Simulation summary

| Crystal | Symmetry | Case | Functional | Remark | CBM depth below vacuum [eV] |
|---|---|---|---|---|---|
| AgCuHgSiS4 | I-4, No. 82 | (100) face, 8.3 Å film | r2SCAN+D3(BJ)-ATM | - | 5.67 |
| Ca2AgAuAs2 | - | film with its surfaces parallel to the (11-20) planes, about 9 Å thick, with Cu for the outermost Ag | DFT-HSE06 | - | 3.25 |
| In3GaTe4 | R-3m, No. 166 | (11-20) face, 4.3 Å film | HISS | - | 4.59 |
| MoInO4 | P2_1/c, No. 14 | (001) face, 3.6 Å film | HSEsol | - | 4.03 |
| NaGaO2 (sodium gallate) | I-42d, No. 122 | (110) face, 3.7 Å film | DFT-r2SCAN | - | 2.04 |
| KO3I | P2_1/m, No. 11 | (010) face, 12.7 Å film | HSE06@PBE | - | 2.39 |
| YMoN3 | P21/m | (010) surface, 7.3 Å film | DFT (LDA) | - | 3.13 |
| GaMoO4F | P4/nmm | (100) surface, 6.8 Å film | DFT-r2SCAN | - | 4.63 |
| Hf4S5SeTe2 | Pm, No. 6 | 2D sheet, 2 layers | HSE06+D3 | doubtful | 4.77 |
| Hf4PtS10 | C2/m, No. 12 | 2D sheet, 1 layer | r2SCAN+rVV10 | - | 5.06 |
| ZrSn2S2Se4 | Cm, No. 8 | 2D sheet, 1 layer | HSE06+D3 | doubtful | 5.41 |
| LiInSi2O6 | C2/c, No. 15 | (001) face, 10.1 Å film | DFT-PBEsol | - | 4.42 |
| HgPtCl6 | C2/m, No. 12 | 2D sheet, 3 layers | vdW-DF2 | - | 5.63 |
| Rb2NiH4 | - | film with its surfaces parallel to the (100) planes, about 9 Å thick (on the ordered crystal's own axes) | HLE16 | - | 2.09 |
| beta-lithium aluminium hydride | - | (001) face, 13.0 Å film | PBEsol+D3(BJ) | - | 2.43 |
| Li2EuGeS4 | I-42m, No. 121 | (100) face, 6.5 Å film | DFT-r2SCAN | - | 3.73 |
| Ga2PSb | Cm, No. 8 | (010) face, 10.2 Å film | DFT-PBEsol | - | 4.23 |
| Cr4SnS8 | F-43m, No. 216 | (001) face, 10.0 Å film | DFT-r2SCAN | - | 5.51 |
| CdZn3S4 | Cm | (010) surface, 9.6 Å film | DFT-HSE06 | - | 3.39 |
| CdAt2 | P-3m1, No. 164 | 2D sheet, 2 layers | HSE06+D3 | - | 3.81 |
| CrSeI | P2_1/m, No. 11 | 2D sheet, 2 layers | HSE12s | - | 4.41 |
| BaCaZn2Sn2 | P-3m1, No. 164 | (11-20) face, 7.0 Å film | DFT-HSE06 | doubtful | 3.64 |
| SrZnCl4 | I4_1/a, No. 88 | (001) face, 3.6 Å film | DFT-HSE06 | - | 2.48 |
| InSiTe3 | P-31m, No. 162 | 2D sheet, 1 layer | vdW-DF2 | - | 5.09 |
| Li2SrGeS4 | I-42m, No. 121 | (100) face, 9.8 Å film | DFT-r2SCAN | - | 3.94 |
| KInO2 | P63/mmc | (11-20) surface, 5.0 Å film | DFT-r2SCAN | - | 2.29 |
| In3Ga3SSe5 | Cm | sheet, 1 layer | r2SCAN+rVV10 | doubtful | 4.07 |
| CaMgF4 | - | (001) film, about 8 Å thick (on the ordered crystal's own axes), with H for the outermost F | DFT-PBEsol | - | 1.01 |
| Tl2ZnF4 | I4/mmm, No. 139 | (001) face, 20.7 Å film | WC | - | 2.31 |
| AcHO2 | P2_1/m, No. 11 | (100) face, 8.7 Å film | DFT-r2SCAN | - | 1.19 |
| SrO2 (strontium peroxide) | - | film with its surfaces parallel to the (100) planes, about 10 Å thick, with S for the outermost O | HISS | - | 2.46 |
| LuMoO4Cl | P-1, No. 2 | (001) face, 13.0 Å film | DFT-HSE06 | - | 5.18 |